Computed values

At the one-shot HSE06 on r2SCAN+rVV10 orbitals and geometries level, an M-phase (P21/c) ZrO2 (110) film with 10 layers of metal ions and vacuum on both sides (clean surface) (remark: this method missed its lab check; the k-mesh can miss a band edge) shows an ionization energy from the bulk VBM averaged over both surfaces of 6.83 eV.
According to r2SCAN+rVV10, an M-phase (P21/c) HfO2 (001) film with 6 layers of metal ions and vacuum on both sides (peroxide-type oxygen adsorption on both sides, 1 O per side per 26 Å² cell) (remark: the same calculation in HSE06 missed its lab check; the k-mesh can miss a band edge) has an ionization energy from the bulk VBM averaged over both surfaces of 7.91 eV.
According to HSE06 on r2SCAN+rVV10 geometries, an M-phase (P21/c) Hf0.5Zr0.5O2 (001) film with 6 layers of metal ions and vacuum on both sides (hafnium and zirconium occupying alternate planes, 4 H2O added to each face of the 27 Å² cell) (remark: not checked against measurements; some molecules are loosely bound and turn easily; sensitive to the arrangement of H; the k-mesh can miss a band edge) has a depth of the valence band maximum below the higher of the two surface vacuum levels of 7.58 eV, an E_vac − E_VBM at the surface with the lower E_vac of 6.12 eV, a depth of the conduction band minimum below the higher of the two surface vacuum levels of 2.28 eV, an EEA on the low-vacuum-level side of the slab of 0.83 eV and a calculated electronic band gap (counting any surface states) of 5.3 eV.